Computed values

Q: What does r2SCAN give for Si on C's site next to Si on C's site in 4H-SiC (P63mc) (4H polytype, charge 0, Cs symmetry, local vibrational mode: the 4th highest of 5, in a phonon gap)?
A: The share of the mode's kinetic energy (on the defect's Si) is 0.21, the share of the mode's kinetic energy (on a nearby Si, the higher in share of 2 such) is 0.14, the share of the mode's kinetic energy (on a Si 2.15 Å from the defect's Si) is 0.13, the share of the mode's kinetic energy (on a Si 2.14 Å from the defect's Si, the higher in share of 2 such) is 0.09, the share of the mode's kinetic energy (on a nearby Si, the lower in share of 2 such) is 0.09 and the share of the mode's kinetic energy (on a Si 2.14 Å from the defect's Si, the lower in share of 2 such) is 0.07.

Q: What does r2SCAN give for the v_As–Si_Ga complex in zinc-blende GaAs (No. 216) (charge 0, Cs symmetry, local vibrational mode: the 2nd highest of 3)?
A: The share of the mode's kinetic energy (on the defect's Si) is 0.68, the share of the mode's kinetic energy (on an As 2.47 Å from the defect's Si) is 0.10, the share of the mode's kinetic energy (on an As 2.44 Å from the defect's Si, the higher in share of 2 such) is 0.09, the share of the mode's kinetic energy (on an As 2.44 Å from the defect's Si, the lower in share of 2 such) is 0.09 and the angle of the motion from a ⟨100⟩ direction (for the defect's Si) is 18 degrees.

Task: estimate the r2SCAN result for the point defect P_i in zinc-blende GaP (charge 0, Cs symmetry, local vibrational mode: the highest of 3 found about its light atoms, mainly a stretch of P-P).
Answer: share of the mode's kinetic energy (on the defect's P) 0.51, share of the mode's kinetic energy (on a P 2.10 Å from the defect's P) 0.45, share of the mode's kinetic energy (on a Ga 2.22 Å from the defect's P) 0.02 and angle of the motion from a ⟨111⟩ direction (for the defect's P) 17 degrees

Task: estimate the r2SCAN result for O on P's site next to Si on In's site in zinc-blende InP (F-43m) (charge +2, Cs symmetry, local vibrational mode: the 3rd highest of 7 found about its light atoms) (remark: the defect has a further local mode, which wasn't calculated).
Answer: share of the mode's kinetic energy (on the defect's Si) 0.50, share of the mode's kinetic energy (on a P 2.32 Å from the defect's Si, the higher in share of 2 such) 0.15, share of the mode's kinetic energy (on a P 2.32 Å from the defect's Si, the lower in share of 2 such) 0.15, share of the mode's kinetic energy (on the defect's O) 0.13, share of the mode's kinetic energy (on a P 2.40 Å from the defect's Si) 0.04 and angle of the motion from a ⟨100⟩ direction (for the defect's Si) 8 degrees